First-principles data

compound	space group	theory	result
monoclinic CsAgBiCl<sub>6</sub>	C2, No. 5	r²SCAN+rVV10	heat of formation -1.3 eV atom⁻¹
CuRh₂MgB	#123	r²SCAN	average QTAIM charge of Mg 1.61 e; average QTAIM charge of Rh -0.74 e; average QTAIM charge of Cu 0.00 e; average QTAIM charge of B -0.13 e
cubic NdBe<sub>13</sub>	Fm-3c, No. 226	r²SCAN	real dielectric function ε<sub>1</sub>(633 nm) 3.0; ε<sub>2</sub> at 633 nm 15
orthorhombic SrGdCuTe<sub>2</sub>Se	Cmcm, No. 63	r²SCAN+rVV10	computed E<sub>g</sub>^dir 1.27 eV; computed band gap with SOC 0.69 eV
monoclinic Sb<sub>2</sub>AsP	Pm, No. 6	r²SCAN+rVV10	ρλ product along the least favorable axis 88.2 ×10⁻¹⁶ Ω m²
rhombohedral NaLi<sub>2</sub>NpCl<sub>6</sub>	R3, No. 146	HSE	computed E<sub>g</sub> 3.9 eV
monoclinic Tl<sub>3</sub>LaSb<sub>2</sub>Se<sub>6</sub>	C2/m, No. 12	r²SCAN+rVV10	heat of formation -0.8 eV atom⁻¹
monoclinic CrNbS<sub>4</sub>	P2/m, No. 10	r²SCAN+rVV10	chromium electric field gradient (V<sub>zz</sub>) 2.68 ×10²¹ V/m²; electric field gradient asymmetry η at the chromium nucleus 0.79; modulus of the chromium nuclear quadrupole coupling e²Qq/h 9.72 MHz; frequency of the uppermost Cr NQR line 5.34 MHz; niobium electric field gradient (V<sub>zz</sub>) -5.07 ×10²¹ V/m²; electric field gradient asymmetry η at the niobium nucleus 0.99
rhombohedral CaY<sub>2</sub>BiO<sub>6</sub>	R3, No. 146	r²SCAN	heat of formation -2.9 eV atom⁻¹
NH4F·NH3	Pca21	r²SCAN+rVV10	energy offset between the first and second valence bands 0.00 eV
trigonal AgPt<sub>2</sub>O<sub>6</sub>	P-31m, No. 162	r²SCAN	absolute value of the spin moment μ<sub>S</sub> at the Ag site (SOC included) 0.16 μ_B
orthorhombic Sr<sub>2</sub>RhAuAl<sub>4</sub>	Amm2, No. 38	r²SCAN	ρλ product along the least favorable axis 24.0 ×10⁻¹⁶ Ω m²
rhombohedral Cs<sub>3</sub>Tl<sub>3</sub>CdCl<sub>8</sub>	R-3m, No. 166	r²SCAN+rVV10 shifted to the HSE06 gap	threshold energy for direct absorption of 1 per micrometer 4.90 eV; computed absorption threshold measured from the band-gap energy 0.30 eV; threshold energy for direct absorption of 10 per micrometer 5.15 eV; absorption coefficient at 589 nm from direct transitions 0.00 per μm; limiting efficiency of a 0.5-micrometre-thick solar cell based on the direct absorption spectrum 0.0 %
rhombohedral K<sub>4</sub>LaCe<sub>3</sub>S<sub>8</sub>	R-3m, No. 166	r²SCAN+rVV10	⟨V<sub>Bader</sub>⟩(K) 21.3 Å³; ⟨V<sub>Bader</sub>⟩(La) 21.3 Å³; ⟨V<sub>Bader</sub>⟩(Ce) 20.7 Å³; ⟨V<sub>Bader</sub>⟩(S) 35.2 Å³
tetragonal Pd<sub>7</sub>Bi<sub>2</sub>SbAs<sub>2</sub>	I4/mmm, No. 139	r²SCAN	number of electrons in occupied 5s states per Sb atom 1.6; E<sub>F</sub>-referenced center of mass of the occupied Sb 5s partial DOS -10.05 eV; number of electrons in occupied 5p states per Sb atom 3.2; E<sub>F</sub>-referenced center of mass of the occupied Sb 5p partial DOS -4.77 eV; number of electrons in occupied 4s states per As atom 1.7; E<sub>F</sub>-referenced center of mass of the occupied As 4s partial DOS -11.65 eV
tetragonal ThPt<sub>2</sub>Ge<sub>2</sub>	P4/nmm, No. 129	HSE	computed E<sub>g</sub> 0.0 eV